DFT results

At the BEEF-vdW, on RPBE's structures level, the Pd$_{5}$Se$_{4}$ (10$\bar{2}$) surface (P2$_{1}$/c) (slab: large) shows a C adsorption energy (BEEF-vdW) of 3.48 eV, a CH$_{3}$ adsorption energy (BEEF-vdW) of 0.57 eV and a ΔE_C* − ΔE_CH$_{3}$* (BEEF-vdW) of 2.91 eV.

At the BEEF-vdW, on RPBE's structures level, the Ni$_{8}$Rh$_{4}$GeSb$_{8}$Te$_{7}$ (0001) surface (P3m1) (slab: large) shows a C adsorption energy (BEEF-vdW) of 3.88 eV, a CH$_{3}$ adsorption energy (BEEF-vdW) of 0.23 eV and a ΔE_C* − ΔE_CH$_{3}$* (BEEF-vdW) of 3.66 eV.

At the BEEF-vdW, on RPBE's structures level, the L12 HfPt$_{3}$ (111) surface (slab: large) shows a C adsorption energy (BEEF-vdW) of 2.36 eV, an O adsorption energy (BEEF-vdW) of -0.05 eV and a carbon adsorption energy minus oxygen adsorption energy with the BEEF-vdW functional of 2.42 eV.

At the BEEF-vdW, on RPBE's structures level, the WPt$_{3}$ (001) surface (Pmmn) (slab: large) shows a C adsorption energy (BEEF-vdW) of 1.97 eV, an O adsorption energy (BEEF-vdW) of -0.91 eV and a carbon adsorption energy minus oxygen adsorption energy with the BEEF-vdW functional of 2.88 eV.

At the BEEF-vdW, on RPBE's structures level, the TaPt$_{3}$ (001) surface (P2$_{1}$/m) (slab: large) shows a C adsorption energy (BEEF-vdW) of 2.43 eV, an O adsorption energy (BEEF-vdW) of -1.01 eV and a carbon adsorption energy minus oxygen adsorption energy with the BEEF-vdW functional of 3.45 eV.

At the BEEF-vdW, on RPBE's structures level, the (001) surface of Pt19Ag6Au5B4 (Pm) (slab: large) shows a C adsorption energy (BEEF-vdW) of 3.69 eV, a CH$_{3}$ adsorption energy (BEEF-vdW) of 0.56 eV and a ΔE_C* − ΔE_CH$_{3}$* (BEEF-vdW) of 3.13 eV.